Computed values

compound, symmetry, case, functional, remark, result
Hf₃VS₈, "P2/m, #10", "neutral Va_S (site 2 of 4), 24-atom cell, μ_i = μ_i(pure element)", r2SCAN, doubtful: it includes the strain energy of another functional's geometry, defect formation energy 3.8 eV
TaW₂Mo, "F4̄3m, #216", -, r2SCAN, -, lattice constant a 6.380 Å; density 16.48 g/cm³; mean distance to the nearest neighbour 2.763 Å; shortest distance between two atoms 2.763 Å
WCrB, "Immm, #71", -, HSE06, -, density of states within about 0.4 eV of the Fermi level 0.384 states/eV per atom
MgCo₅Ga₄, "P4/mmm, #123", -, PBEsol, -, density of states within about 0.2 eV of the Fermi level 0.401 states/eV per atom
(010) Rh₃CuZn₂ surface, "Cmmm, #65", slab thickness = 18.9 Å, HISS, doubtful: it includes the strain energy of another functional's geometry, surface energy 1.7 J/m2
(112̄0) AuCuGa₂O₄ surface, "P6̄m2, #187", slab thickness = 7.5 Å, MACE-MPA-0+D3(BJ) (machine-learned potential), -, surface energy 1.3 J/m2
Mg₃HfIn₄, "C2/m, #12", "Zn_In, 1 out of 16", vdW-DF-cx, -, density of states within about 0.4 eV of the Fermi level 0.449 states/eV per atom
AuAg2GeSe4, I-4, "Li substituting for Ag (site 2 of 2), 1 in 8", PET-OMat-S (machine-learned potential), -, substitution energy -1.7 eV
Ti₂Ni, -, "(101) thin film, ≈14-Å-thick layer, film plane {310} in the underlying cubic frame, outermost Ti exchanged for Zr", vdW-DF3-opt2, -, density of states within about 0.2 eV of the Fermi level 0.919 states/eV per atom
Ti2Sn, P63/mmc, "Si substituting for Ti (11-fold site), 1 in 24", PBEsol, -, substitution energy 1.3 eV
Bi₂Sb₂S₂TeSe₃, "Cm, #8", -, LDA, -, mean electron mass 0.27 m_e
(101) FeIn₂S₄ surface, "I4̄2m, #121", slab thickness = 4.9 Å, r2SCAN, -, electron affinity 4.7 eV